Simulation summary

Q: What does LAK on r2SCAN geometries give for a Ga atom (bonded to 4 O at 1.83 to 1.89 Å) in a-InGaZnO4 model prepared by cooling at 3 K/ps (melt-quench model no. 8, without defects) (remark: such values missed their lab check; a learned potential made the glass)?
A: The nuclear quadrupole coupling constant C_Q of ⁷¹Ga is -19.1 MHz.

Task: estimate the RPBE result for diffusion of the interstitial Cu along the Σ5 (310)[001] symmetric tilt grain boundary in rock-salt TiN (remark: not checked against measurements).
Answer: migration activation energy Ea,m parallel to [001] 2.25 eV, migration activation energy Ea,m parallel to [1-30] 2.54 eV, minimum migration barrier over directions, relative to the bulk value 1.17 eV and migration barrier in the easiest direction minus the bulk's, plus the segregation energy -4.30 eV

Task: estimate the r2SCAN+rVV10 result for the reaction SiH2Cl2(g) → SiHCl2* + H* (dissociative adsorption) at the two atoms of one dimer (bare Si and bare Si) on bare Si(001)-2×1 surface with one Ge atom occupying the closest equivalent top-layer position that has no bond to the site (2.36 nm² supercell) (remark: this method missed its lab check on barriers).
Answer: ΔE‡ (from the adsorbed state) 0.25 eV, apparent activation energy (TS relative to the separated reactants) -0.25 eV, reverse barrier height Eb,rev 2.12 eV and ΔE‡_overall, largest rise from any state to a subsequent one 0.25 eV

Q: What does r2SCAN give for Ta [#229] (fully relaxed (110)[001] shear deformation)?
A: The volume strain εV under 1.4% applied shear strain is 0.0 %, the volume strain εV under 3.5% applied shear strain is 0.0 %, the volume strain εV under 7% applied shear strain is 0.1 %, the volume strain εV under 10.5% applied shear strain is 0.3 % and the volume strain εV under 14% applied shear strain is 0.6 %.

Q: What does r2SCAN ΔSCF give for the O atom (of those within 4 Å) whose 1s level changes most at an O vacancy holding one H (charge +1) in a-InGaZnO (In:Ga:Zn = 2:1:1) (remark: not checked against measurements; a learned potential made the glass; some sites include a lasting rearrangement of the glass)?
A: The 1σ spread of the O 1s core-level binding-energy shift over 20 sites is 0.36 eV.

Task: estimate the DD-PBE0 on HSE06 geometries result for a Si_{Hf} center in monoclinic HfO2 [#14] (charge +1, spin 1/2, about C1 symmetry, nucleus: O with 3 Hf at 2.07 to 2.19 Å and 1 O at 2.19 Å, with the most spin).
Answer: ¹⁷O A_iso -69.3 MHz, ¹⁷O anisotropic HFCC A_aniso (A∥ = A_iso + 2A_aniso) -80.7 MHz, quadrupolar coupling constant χ of oxygen-17 -7.28 MHz and Voronoi atomic spin population ρ 0.495 electrons

Q: What does RPBE on r2SCAN+rVV10 geometries give for a short-circuited W(110)/wurtzite AlN(0001)/W(110) capacitor (10 cation layers thick, bcc W strained to match the film, abrupt interfaces, single domain) (remark: the same calculation in HSE06 missed its lab check)?
A: The n-type SBH (polarization away from the interface) is 1.73 eV, the electron barrier height for polarization directed toward the interface is 2.59 eV, the hole barrier height for polarization directed away from the interface is 2.62 eV and the hole Schottky barrier height with polarization pointing toward the interface is 1.76 eV.

Task: estimate the PBE0-D3(BJ) result for gaseous Mo(OiPr)5.
Answer: dipole moment 1.25 D, highest occupied molecular orbital eigenvalue, ε_HOMO -5.41 eV, calculated HOMO/LUMO gap, ΔEH-L 3.48 eV, zero-point energy (ZPE) 1290.1 kJ/mol, absolute entropy at 298 K (standard state) 793 J/(mol K) and wavenumber of the strongest IR-active mode in the harmonic approximation 999 cm-1